Simulation summary

α-cristobalite SiO2(101) with 4.9 single silanols per nm², loss peak (mostly the Si-O stretch of O bonded to Hf and Si) in the infrared difference spectrum (after less before, reacting groups only, field normal to the surface, 20 cm-1 line width) of the step O-HfCl3* + MeOH → O-HfCl2(OMe)* + HCl (earlier: HfCl4 binds at O-H and loses Cl as HCl), 1.6 nm² cell / r2SCAN+rVV10 (remark: not checked against measurements; the product may have lower forms) / IIR lost per cell (one line of equal height): 210 km/mol